Q: What does r2SCAN+rVV10 give for BaAg2Sb2 [P4/nmm]?
A: The real part of the dielectric constant at a wavelength of 633 nm is 11 and the Im(ε) at 633 nm is 9.4.

Q: What does r²SCAN give for NaPb2RhO6 [R3]?
A: The real part of the dielectric constant at a wavelength of 633 nm is 5.9 and the Im(ε) at 633 nm is 5.6.

Q: What does r2SCAN+rVV10 give for Ca3AuSn3Bi2 [P-62m]?
A: The real part of the dielectric constant at a wavelength of 633 nm is 2.3 and the Im(ε) at 633 nm is 15.

Q: What does r²SCAN give for LaCuAl3 [I4mm]?
A: The real part of the dielectric constant at a wavelength of 633 nm is -1.5 and the Im(ε) at 633 nm is 26.

Q: What does r²SCAN give for ScTiFe4 [F-43m]?
A: The real part of the dielectric constant at a wavelength of 633 nm is -5.9 and the Im(ε) at 633 nm is 32.

Task: estimate the r²SCAN result for Pt2AgB2 [I4/mmm].
Answer: real part of the dielectric constant at a wavelength of 633 nm 10 and Im(ε) at 633 nm 16

Task: estimate the r²SCAN result for Mg3Pd2Zn [P4/mmm].
Answer: real part of the dielectric constant at a wavelength of 633 nm -14 and Im(ε) at 633 nm 12

Q: What does r²SCAN give for Ca2CuSn2 [C2/m]?
A: The real part of the dielectric constant at a wavelength of 633 nm is 5.5 and the Im(ε) at 633 nm is 23.

Q: What does r²SCAN give for CrMnFe2 [Immm]?
A: The real part of the dielectric constant at a wavelength of 633 nm is 3.9 and the Im(ε) at 633 nm is 31.

Q: What does r²SCAN give for Nb2Ni2In [P42/mnm]?
A: The real part of the dielectric constant at a wavelength of 633 nm is 1.9 and the Im(ε) at 633 nm is 30.

Q: What does r2SCAN+rVV10 give for AcThTe6 [Amm2]?
A: The real part of the dielectric constant at a wavelength of 633 nm is 0.71 and the Im(ε) at 633 nm is 3.7.

Q: What does r²SCAN give for Y2TiNi3Ge4 [P-4m2]?
A: The real part of the dielectric constant at a wavelength of 633 nm is -0.75 and the Im(ε) at 633 nm is 17.

Q: What does r²SCAN give for In3Ga [P4/mmm]?
A: The real part of the dielectric constant at a wavelength of 633 nm is -42 and the Im(ε) at 633 nm is 18.

Task: estimate the r²SCAN result for TaMoC [P4/nmm].
Answer: real part of the dielectric constant at a wavelength of 633 nm 4.0 and Im(ε) at 633 nm 26

Q: What does r²SCAN give for SrCu4Al4 [I4/m]?
A: The real part of the dielectric constant at a wavelength of 633 nm is -2.7 and the Im(ε) at 633 nm is 29.

Q: What does r²SCAN give for SrScMgPt2 [I-4m2]?
A: The real part of the dielectric constant at a wavelength of 633 nm is -1.3 and the Im(ε) at 633 nm is 12.